GFN1-xTB (tight binding) predicts that dhcp Pd [P6$_3$/mmc] (remark: without LO-TO splitting) has a top zone-centre optical mode of 190 cm-1. r2SCAN+D4 predicts that In2Al4P3As3 [P3m1] (on the lattice of Ga2Al4P3As3) (remark: without LO-TO splitting) has a top zone-centre optical mode of 503 cm-1. DFT-PBEsol gives ILaO$_4$Sb$_2$ [P4/mmm] (remark: without LO-TO splitting) a top zone-centre optical mode of 500 cm-1. rVV10 gives F$_6$NS$_2$Sb [C2/m] (P = 3 GPa) (remark: without LO-TO splitting) a top zone-centre optical mode of 1485 cm-1.